Calculated properties

compound, system, method, remark, share of sites whose stable charge is 0 [%], share of sites whose stable charge is +2 [%]
"oxygen vacancy, low-density amorphous InGaZnO4, 5.24 g/cc", "sample size 32 (sites that can act as electron traps), Fermi level at EC", HSE, a learned potential made the glass; not checked against measurements, 66, 34
an O vacancy in amorphous Ga-Zn oxide (Ga:Zn = 1:1), "32 sampled sites that can trap electrons, Fermi level at the conduction band minimum", HSE, a learned potential made the glass; not checked against measurements, 84, 16